Simulation summary

a mean-field microkinetic model on rev-vdW-DF2 (worse than guessing on published processes) run on rhodium thermal ALD on Rh(111), metal precursor [RhCl(PF₃)₂]2, co-reactant N₂H₄, doses: 10 Pa for 2 s then 100 Pa for 10 s, with 5 s purges (remark: this model missed its lab check; self-limited growth, with solid Rh2P favoured) finished: net growth per cycle of rhodium at a deposition temperature of 300 °C = 3.4 atoms/nm²